Computed values

1. α-quartz silicon dioxide, N_O–C_O center, most favourable atomic arrangement for each defect charge: HSE06 (remark: the supercell may bias an open shell's anisotropy; depends on the cell's size; not checked against measurements) dE_f/dε for biaxial strain in the (001) plane, tension positive, q = 0 110 meV/%, dE_f/dε for uniaxial stress ∥ [100] (ε > 0 in tension, q = 0, min. over orientations) -24 meV/%, rate of change of the formation energy with uniaxial-stress tensile strain along [100], q = 0, highest value over orientations 133 meV/%
2. o-hafnium dioxide in #29, N_O–N_O center, most favourable atomic arrangement for each defect charge: r2SCAN (remark: the supercell may bias an open shell's anisotropy; not checked against measurements) biaxial strain coefficient of the formation energy ((001) plane, tensile strain positive) in charge state +3, Fermi energy at the valence-band maximum -255 meV/%, dE^f/dε under [100] uniaxial tension, charge state +3, E_F = E_V -130 meV/%
3. α-aluminium oxide, Y_Al–Cl_O center, most favourable atomic arrangement for each defect charge: r2SCAN (remark: the supercell may bias an open shell's anisotropy; not checked against measurements) biaxial strain coefficient of the formation energy ((001) plane, tensile strain positive) in charge state +2, Fermi energy at the valence-band maximum -555 meV/%, strain derivative of the defect formation energy for uniaxial stress along [100] (tensile strain positive), charge state +2, E_F at the VBM, minimum over defect orientations -219 meV/%, maximum strain derivative of the defect formation energy over orientations, uniaxial tension along [100], charge state +2, Fermi level at the VBM -152 meV/%
4. monoclinic zirconium oxide, Ti_Zr–Ge_Zr center, most favourable atomic arrangement for each defect charge: DD-r2SCAN (remark: the pair may not be bound; the supercell may bias an open shell's anisotropy; not checked against measurements) biaxial strain coefficient of the formation energy ((001) plane, tensile strain positive) in charge state -3, Fermi energy at the valence-band maximum -167 meV/%, dE^f/dε under [100] uniaxial tension, charge state -3, E_F = E_V -194 meV/%